DFT results

Compound; System; Method; Remark; Ionisation energy (mean of both faces) [eV]; Electron affinity (mean of both faces) [eV]; Calculated band gap (counting any surface states) [eV]
m-HfO2 (-101) slab in vacuum (P21/c, 12 cation layers); clean slab; one-shot HSE06 on r2SCAN+rVV10 orbitals and geometries; "not checked against measurements; the k-mesh can miss a band edge"; 7.64; 1.93; 5.71
a free-standing (110) film of 8 cation layers cut from polar orthorhombic (Pca21) ZrO2; polar axis c, at +1.5% biaxial strain, bare; HSE06 on r2SCAN+rVV10 geometries; "not checked against measurements; the k-mesh can miss a band edge"; 6.64; 1.50; 5.15